Nb4GaGe (space group P4/mcc), (101) surface, 4.0 Å film
functional: optB88-vdW
electronic density of states near the Fermi level (within about 0.2 eV): 1.006 states/eV per atom

Ti3Al7 (space group C2/m), (110) surface, 7.5 Å film
functional: SCAN+rVV10
calculated energy gap: 0.00 eV

BaMg$_2$SbBi (space group P3m1, No. 156), P-on-Sb substitution (PSb), 1 of 9 replaced
functional: PBEsol+D3(BJ)
remark: doubtful: it includes the strain energy of another functional's geometry
substitutional energy: -0.19 eV

MgZn$_5$Sc$_3$As$_6$ (space group R3, No. 146)
functional: r2SCAN
atomic volume: 19.2 A^3/atom

Ca$_3$Mg$_2$Cu$_2$As$_4$ (space group P$\bar{3}$m1, No. 164), Sc-on-Ca substitution (ScCa) (9-fold site), 1 of 9 replaced
functional: PBEsol
substitutional energy: 0.91 eV

MgLa$_2$SiO$_6$ (space group R$\bar{3}$, No. 148)
functional: HSE06
calculated maximum bandgap in the neighbourhood of the Fermi energy: 5.560 eV
calculated E$_{LUMO}$ − E$_{HOMO}$: 5.560 eV

FrMnF$_3$ (space group Pm$\bar{3}$m, No. 221), Cu-on-Mn substitution (CuMn), 1 of 6 replaced
functional: HSE06
⟨d⟩ from the doped site to its 6 NNs: 2.421 Å
volume change per atom: 2.126 %

Ag$_3$NO$_3$Se (space group R3c, No. 161), Sn-on-Se substitution (SnSe), 1 of 4 replaced
functional: HSE06
remark: doubtful: it includes the strain energy of another functional's geometry
substitutional energy: 1.25 eV

PdAg$_{15}$ (space group P$\bar{6}$m2, No. 187), neutral native Ag interstitial ($\mathrm{Ag_{i}}$), 32-atom simulation cell, Ag-rich chemical potentials
functional: LDA
remark: doubtful: it includes the strain energy of another functional's geometry
E$_f$: 2.53 eV

Mg$_4$Rh$_2$Ag$_3$ (10$\bar{1}$0) (space group P$\bar{3}$m1, No. 164), 11.5-Å-thick slab
functional: PBEsol
electronic density of states near the Fermi level (within about 0.2 eV): 0.395 states/eV per atom

ZnSiO$_3$ (zinc metasilicate) (space group Ibam, No. 72), Co-on-Zn substitution (CoZn), 1 of 8 replaced
functional: HSE06
calculated maximum bandgap in the neighbourhood of the Fermi energy: 4.421 eV
calculated E$_{LUMO}$ − E$_{HOMO}$: 4.421 eV
net magnetic moment of the simulation cell (spin only): 3 μB
largest atomic spin magnetic moment: 2.616 μB

ScAlTa$_2$O$_8$ (010) (space group Cmmm, No. 65), 10.1-Å-thick slab
functional: SOGGA
CBM depth below vacuum: 4.75 eV